Calculated properties

| Crystal | Space group | Method | Compression modulus [GPa] |
|---|---|---|---|
| In$_{2}$CuPt$_{9}$ | P4/mmm, #123 | DFT (r2SCAN) | 227 |
| SbCl2F5 | P-1 | r²SCAN+rVV10 | 17 |
| Zr$_{2}$HfSc$_{8}$ | C2/m, #12 | DFT (r2SCAN) | 59 |
| MnAg$_{2}$GeS$_{4}$ | I$\bar{4}$2m, #121 | DFT (r2SCAN) | 62 |
| Ni$_{3}$CoY$_{2}$P$_{4}$ | P$\bar{4}$m2, #115 | DFT (r2SCAN) | 153 |
| D03 W$_{3}$Ta | - | DFT (r2SCAN) | 292 |
| Zn$_{5}$YBa$_{4}$ | P4/mmm, #123 | DFT (r2SCAN) | 28 |
| BiGa$_{2}$Sr$_{5}$ | I4/mcm, #140 | DFT (r2SCAN) | 27 |